DFT-PBEsol gives a Ga substitutional on Al (Ga_Al) in orthorhombic Ru3Al2B2 in Cmmm (on 1 of 10 sublattice sites) an average DOS within approximately ±0.4 eV of the Fermi level of 0.427 states/eV per atom.
DFT-PBEsol gives a B substitutional on N (B_N) in hexagonal Zr2ZnN in P63/mmc (dopant: B, 5.56%) an average DOS within approximately ±0.4 eV of the Fermi level of 0.585 states/eV per atom.
DFT-PBEsol gives Sn substituting for In in Ag9ZnIn2 in P4/mmm (1 in 4) an average DOS within approximately ±0.4 eV of the Fermi level of 0.276 states/eV per atom.
DFT-r2SCAN predicts that Ni substituting for Co in PtCoO2 in R-3m (14.3% Ni) has an average DOS within approximately ±0.4 eV of the Fermi level of 0.244 states/eV per atom, a spin polarization around the Fermi energy of 32.76 %, a total spin moment per cell of 1.795 μ_B and a maximum local spin moment of 1.465 μ_B.
r²SCAN+rVV10 gives orthorhombic Fe8Co7Ni in Fmmm an average DOS within approximately ±0.4 eV of the Fermi level of 0.579 states/eV per atom, a spin polarization around the Fermi energy of -54.26 % and a maximum local spin moment of 3.108 μ_B.
DFT (LDA) predicts that a Ni substitutional on Co (Ni_Co) (site 3 of 4) in rhombohedral CoPt in R3m (dopant: Ni, 25%) has an average DOS within approximately ±0.4 eV of the Fermi level of 1.276 states/eV per atom, a spin polarization around the Fermi energy of -46.37 %, a total spin moment per cell of 6.851 μ_B and a maximum local spin moment of 1.812 μ_B.
DFT-HSE06 predicts that Ti2TaMoSi4 in Pmm2 has an average DOS within approximately ±0.4 eV of the Fermi level of 0.341 states/eV per atom.
SOGGA gives orthorhombic Sr2Rh4InAs3 in C222 an average DOS within approximately ±0.4 eV of the Fermi level of 0.615 states/eV per atom.
DFT-HSE06 predicts that a Ni substitutional on Au (Ni_Au) (site 3 of 3) in orthorhombic Pd2Au5Zn in Pbam (on 1 of 20 sublattice sites) has an average DOS within approximately ±0.4 eV of the Fermi level of 0.250 states/eV per atom.
OFR2 predicts that rhombohedral TiCu3Ni2 in R3m has an average DOS within approximately ±0.4 eV of the Fermi level of 0.654 states/eV per atom and an energy of mixing ΔE_mix (reference states: TiCu5 and TiNi5, both in space group F-43m) of 11.70 meV/atom.
vdW-DF predicts that monoclinic NiAg2CuO4 in P2/m has an average DOS within approximately ±0.4 eV of the Fermi level of 0.592 states/eV per atom.
DFT-r2SCAN predicts that rhombohedral Hf2Nb2WC5 in R3m has an average DOS within approximately ±0.4 eV of the Fermi level of 0.272 states/eV per atom.
r²SCAN+SOC predicts that Ta substituting for Zr (6-fold site) in Zr4C3P in P63/mmc (1 in 24) has an average DOS within approximately ±0.4 eV of the Fermi level of 0.199 states/eV per atom.
DFT (LDA) predicts that HfTa4VC4 in P2/m has an average DOS within approximately ±0.4 eV of the Fermi level of 0.332 states/eV per atom.
r²SCAN+rVV10 predicts that Pb substituting for Ru (site 2 of 3) in BiRu3O6 in R3 (1 in 9) has an average DOS within approximately ±0.4 eV of the Fermi level of 0.558 states/eV per atom.
revTPSS gives an Au substitutional on Pd (Au_Pd) (next to 3 Pb and 6 Yb) in hexagonal YbPdPb in P-62m (dopant: Au, 11.1%) an average DOS within approximately ±0.4 eV of the Fermi level of 0.494 states/eV per atom.
AM05 gives a Li substitutional on Ti (Li_Ti) in C15 TiCr2 (on 1 of 8 sublattice sites) an average DOS within approximately ±0.4 eV of the Fermi level of 0.919 states/eV per atom.
DFT-HSE06 gives cubic V6RhCu in Pm-3 an average DOS within approximately ±0.4 eV of the Fermi level of 0.693 states/eV per atom.
DFT-r2SCAN predicts that Ni12Zn3Ge in Im-3m has an average DOS within approximately ±0.4 eV of the Fermi level of 0.777 states/eV per atom, a spin polarization around the Fermi energy of -51.57 % and a maximum local spin moment of 0.417 μ_B.
N12 predicts that orthorhombic MgLa2Cu4Si3 in C222 has an average DOS within approximately ±0.4 eV of the Fermi level of 0.455 states/eV per atom.
r²SCAN+D3(BJ) predicts that Cl substituting for S (next to 3 Ti) in TiMoS2Se2 in P3m1 (1 in 8) has an average DOS within approximately ±0.4 eV of the Fermi level of 0.322 states/eV per atom.
mBEEF gives a neutral Fe vacancy (next to 4 Fe and 4 Mn) in MnFe3Co in I4mm (25-atom cell) (remark: doubtful: the cells may be in different spin or electronic states, so their differences needn't come from the stated change) an average DOS within approximately ±0.4 eV of the Fermi level of 0.643 states/eV per atom, a spin polarization around the Fermi energy of 14.13 %, a total spin moment per cell of 53.55 μ_B and a maximum local spin moment of 2.917 μ_B.
DFT-HSE06 predicts that a Pb substitutional on Si (Pb_Si) (9-fold site) in rhombohedral ScRh3Si7 in R-3c (on 1 of 28 sublattice sites) has an average DOS within approximately ±0.4 eV of the Fermi level of 0.134 states/eV per atom.
optB88-vdW predicts that tetragonal Ag4In in I4/m has an average DOS within approximately ±0.4 eV of the Fermi level of 0.275 states/eV per atom.
DFT (LDA) predicts that monoclinic ordered In0.25Ga0.5Al0.25As in C2/m has an average DOS within approximately ±0.4 eV of the Fermi level of 0.393 states/eV per atom.
DFT-PBEsol gives the neutral H interstitial (H_i) in tetragonal MnFePt2Ni12 in P4/mmm (32-atom host supercell) an average DOS within approximately ±0.4 eV of the Fermi level of 1.277 states/eV per atom, a total spin moment per cell of 27.7 μ_B and a maximum local spin moment of 3.223 μ_B.
DFT-PBEsol predicts that Zn substituting for Cu (6-fold site) in Ni4Cu3In3 in P-3m1 (1 in 9) has an average DOS within approximately ±0.4 eV of the Fermi level of 0.568 states/eV per atom.
r²SCAN-L predicts that monoclinic NbW3Mo6 in P21/m has an average DOS within approximately ±0.4 eV of the Fermi level of 0.521 states/eV per atom.
HSE12 predicts that a neutral La-site vacancy (V_La) in tetragonal La2NiIn10 in I4/mmm (26-atom host supercell) (remark: doubtful) has an average DOS within approximately ±0.4 eV of the Fermi level of 0.226 states/eV per atom.
PBEsol+SOC gives tetragonal Fe13Ir3 in P4/mmm an average DOS within approximately ±0.4 eV of the Fermi level of 0.820 states/eV per atom, a maximum local spin moment of 2.641 μ_B and a largest magnitude of the atomic orbital moment μL of 0.097 μ_B.
DFT-PBEsol gives Fe substituting for In (6-fold site) in Pt2In3 in P-3m1 (1 in 18) an average DOS within approximately ±0.4 eV of the Fermi level of 0.333 states/eV per atom, a spin polarization around the Fermi energy of -26.02 %, a total spin moment per cell of 3.643 μ_B and a maximum local spin moment of 3.215 μ_B.
DFT-r2SCAN predicts that monoclinic Hf2TiGe2 in C2/m has an average DOS within approximately ±0.4 eV of the Fermi level of 0.610 states/eV per atom.